Ta substituting for Sc at the Σ5 (310)[001] symmetric tilt grain boundary in L12 Al3Sc, 0.95 solute atoms per nm² by r2SCAN meta-GGA (remark: not checked against measurements) => segregation energy at the most favourable site relative to the corresponding bulk Al3Sc site, negative if bound -0.48 eV
adsorbed Mn monomer on compressively strained Cu(110) (3%, biaxial) by r²SCAN+rVV10 (remark: not checked against measurements) => lowest hopping diffusion barrier 0.144 eV, ΔE_hop, second easiest direction 1.023 eV, E_a for exchange with a surface atom 0.159 eV
4H-SiC [P63mc], Ti on Si's site next to interstitial N, 4H polytype, charge 0, Cs symmetry, local vibrational mode: the 2nd highest of 2, mostly of atoms other than the defect's N, in a phonon gap by HSE06 at r²SCAN's lattice (remark: its lab check passed, but had no case like this) => ω_harm 686 1/cm
SiMe3Cl adsorbed on α-cristobalite SiO2(101) with 4.9 NH2 per nm², coverage 0.61 per nm², intact by r²SCAN+rVV10 (remark: not checked against measurements; the surface is metastable, as it has a lower form) => adsorption energy, defined as E(adsorbate/surface) − E(surface) − E(free adsorbate) -0.48 eV
the sublimation Ga2(C6H14NO)2(Me)4(s) → Ga2(C6H14NO)2(Me)4(g) (C6H14NO has SMILES CC(C)N([O-])C(C)C), molecular crystal, space group P-1, 1 formula unit per primitive cell, hypothetical packing copied from the Al analogue by rev-vdW-DF2 (remark: this method missed its lab check on differences between like compounds) => ZPE(gas) − ZPE(crystal) -1.9 kJ mol⁻¹
wurtzite GaN [P6_3mc], B–Sc complex (BGa–ScGa), charge +1, spin 1/2, about Cs symmetry, nucleus: B with 3 N at 1.49 to 1.53 Å, part of the defect, 2.82 Å from the atom with the most spin by HSE06 hybrid DFT (remark: in a test radical the isotropic part was over 25% off the all-electron value) => ¹¹B Fermi contact term A_iso -0.27 MHz, dipolar hyperfine coupling T of ¹¹B (A∥ = a_iso + 2T) 0.65 MHz
Ni2Si [Pnma], Mg hopping between interstitial positions, b is the shortest and c the longest lattice vector by optB86b-vdW on r²SCAN geometries (remark: not checked against measurements; the whole cell distorts, so it may depend on the cell's size) => migration energy along [010] 1.21 eV, barrier to long-range 3D migration 1.65 eV, dissolution energy of Mg at the rate-limiting saddle point (reference: bulk magnesium) 4.84 eV
diffusion of the pair of substitutional Sn and a vacancy on Si sites along the (114)[1-10] symmetric tilt grain boundary in C11b MoSi2 by DFT (PBEsol) (remark: not checked against measurements) => migration barrier along [1-10] 3.30 eV, migration barrier along [22-1] 4.16 eV, lowest activation energy for migration along the boundary minus that in the bulk 2.43 eV